Calculated properties

At the HSE06 ΔSCF on r²SCAN+rVV10 geometries level, a C atom (in C3H6O2; bonded to 2 H and 2 C) of reacted EtCOOH (turned into C4H9O2 (with CH3 from the slab, on Si)) on amorphous SiO2 surface at a coverage of 4.1 Si-CH3 groups per nm² (coverage = 0.69/nm2) (remark: not checked against measurements; one small patch, and a learned potential made the glass; other products may be lower) shows a core-level C 1s binding-energy shift (relative to C bonded to 2 H and 2 C in gaseous EtCOOH) of -1.48 eV.